Computed values

PBE0-D3(BJ)//ωB97X-D3(BJ) run on gaseous Ir(SiH3)2Cl3 (remark: a species has a lower, rearranged form; strong spin-orbit coupling is left out) finished: E(triplet) − E(singlet) = 18.7 kJ mol⁻¹
HSE06 on r2SCAN+rVV10 geometries run on cation-codoped polar orthorhombic Hf0.5Zr0.5O2 containing Si (6.25% of cation sites) and Ce (6.25% of cation sites), relaxed lattice parameters and positions (zero stress), one Hf14Zr14Si2Ce2O64 SQS, no configurational averaging (remark: not checked against measurements) finished: calculated Eg (counting any defect levels) = 4.09 eV
LC-ωPBE-D3(BJ)/SMD//B3LYP-D4 run on HF/H3PO4 cleavage of the Si-O bond in Si(OH)F2-OH in water, microsolvated by 3 additional H2O, c(preassociated etchant) = 1 mol/L, associative path (remark: this method missed its lab check) finished: Gibbs free energy of the reactant complex relative to the separated reactants at 25 °C = 25.6 kJ mol⁻¹, Gibbs free energy of the first transition state (Si-F bond formation) relative to the separated reactants at 25 °C = 36.2 kJ mol⁻¹, G_rel of the 1st intermediate (adduct, T = 25 °C, referenced to separated reactants) = 4.9 kJ mol⁻¹, Gibbs free energy of the second transition state (H transfer) relative to the separated reactants at 25 °C = 14.3 kJ mol⁻¹, G_rel of intermediate 2 (adduct, 25 °C, reference: reactants at infinite separation) = 14.2 kJ mol⁻¹, ΔG of the product complex vs. separated reactants (25 °C) = 14.3 kJ mol⁻¹
transition-state theory with Eckart tunneling on PW6B95-D3(BJ)//ωB97X-D3(BJ) run on gas-phase ligand exchange Nb(N(CH3)2)5 + Si2H6 → NbH(N(CH3)2)4 + CH3N(CH3)SiH2SiH3 (remark: not checked against measurements) finished: log₁₀[k∞(100 °C)/(cm³ molec⁻¹ s⁻¹)] = -22.1, log₁₀[k∞(200 °C)/(cm³ molec⁻¹ s⁻¹)] = -20.9, log₁₀[k∞(300 °C)/(cm³ molec⁻¹ s⁻¹)] = -20.1, log₁₀[k∞(400 °C)/(cm³ molec⁻¹ s⁻¹)] = -19.5
rev-vdW-DF2//r2SCAN+rVV10 run on β-Si3N4(0001) with F and NH coverages of 6.0 and 6.0 nm⁻², etch step (*N)2(*NH)SiF + CH3F(g) → (*N)2SiF2 + *NH(CH3) (CH3F breaking the Si-N back bond (to *NH)), simulation cell of 1.50 nm² (remark: not checked against measurements; the path runs on past a lower adduct) finished: reaction energy ΔEr (product relative to isolated reactants) = 2.00 eV
r2SCAN run on amorphous In-Zn oxide (In:Zn = 2:1), In atom (bonded to 5 O; 3.83 Å from the defect) at an O vacancy holding one H (charge +1; as H on metal; the missing O was bonded to 3 In; nearest metals In at 1.7 Å, In at 2.0 Å, In at 3.3 Å, Zn at 3.5 Å and In at 3.6 Å) (remark: not checked against measurements; a learned potential made the glass; includes a lasting rearrangement of the glass; without the cell's charged background, about 0.2 eV higher per unit of positive charge; with the core hole its sign may differ) finished: In 1s XPS binding energy shift (initial-state approximation) referenced to the mean of all In sites in the defect-free film = 0.22 eV, In 1s binding energy shift without final-state effects, relative to the same atom in the absence of the defect = -0.07 eV
r2SCAN run on monoclinic (P21/c) HfO2 with Ba on 6.25% of the cation sites and compensating vacancies on 3.12% of the O sites, clamped to the polar phase's (111) plane at -2% biaxial strain, in its own lowest orientation, one quasi-random Hf30Ba2O62 cell (remark: not checked against measurements; the monoclinic phase is strongly distorted) finished: energy relative to the polar o-phase (Pca2_1) film = -6.0 meV per formula unit
transition-state theory on RPBE//r2SCAN+rVV10 run on (101) surface of α-cristobalite SiO2 with 4.9 Q³ silanols per nm², reaction O-Zr(NMe2)3* + H2 → O-ZrH(NMe2)2* + HNMe2 (co-reactant's ligand exchange; following O-H* + Zr(NMe2)4 → O-Zr(NMe2)3* + HNMe2; the grafted Zr is bonded to one O and one OH of the surface), in-plane supercell area of 1.63 nm² (remark: r2SCAN+rVV10 missed its lab check on barriers; the starting surface has a lower form) finished: log10 of the reaction rate per free site (s⁻¹) from the gas phase at 1 Torr and 100 °C = -12.3, log10 of the reaction rate per free site (s⁻¹) from the gas phase at 1 Torr and 200 °C = -8.9, log10 of the reaction rate per free site (s⁻¹) from the gas phase at 1 Torr and 300 °C = -6.7, log10 of the reaction rate per free site (s⁻¹) from the gas phase at 1 Torr and 400 °C = -5.1
rev-vdW-DF2 run on reaction Ru(chd)(CO)3* → Ru(cyclo[CH2CHCHCHCHCH])(CO)3* + H* on Ru(10-15) precovered with 11.8 H per nm², 1.69 nm² cell, chd: 1,3-cyclohexadiene (remark: this method missed its lab check on clean surfaces' barriers; it binds differently on the clean surface) finished: change in transition-state energy from the clean surface, with both energies relative to the gas = 1.50 eV
r2SCAN+rVV10 run on Ru/o-Hf0.5Zr0.5O2/Ru stack in short circuit ((111)-oriented Pca2_1 film, (0001)-oriented metal), 6 cation planes thick, ordered alloy, hcp Ru strained to fit the film, abrupt single-domain model, polarization counted from cubic fluorite, with Sc in place of all the outermost cations and 1/2 O removed for each outermost cation at its top interface, polarized toward the top interface, planes counted from the interface that the polarization points away from (remark: not checked against measurements) finished: average cation Bader charge in cation layer 1 = 2.57 e, average cation Bader charge in cation layer 2 = 2.67 e, average cation Bader charge in cation layer 3 = 2.67 e, average cation Bader charge in cation layer 4 = 2.67 e, average cation Bader charge in cation layer 5 = 2.67 e, average cation Bader charge in cation layer 6 = 2.00 e
r2SCAN run on Hf on Al's site near the interface of amorphous HfO2 on amorphous Al2O3, 1.1 Å into the amorphous Al2O3 from interface 1, at a site bonded to 5 O, Fermi level at the VBM of amorphous HfO2, against hcp Hf and fcc Al (remark: one site in one model; not checked against measurements) finished: formation energy, charge state +1 = -3.66 eV, formation energy, charge state 0 = 0.73 eV
harmonic transition-state theory on RPBE//rev-vdW-DF2 run on Si2Cl6* splitting into 2 SiCl3* on Si-terminated CoSi2(111) precovered with 16.1 Si per nm², in-plane cell area 1.12 nm² (remark: a lower path, on which other bonds change too, may exist; only an estimate, as no saddle converged; may be too fast, as any rise to the separated fragments isn't counted) finished: log10 of the reactive sticking coefficient at 300 °C = -23.9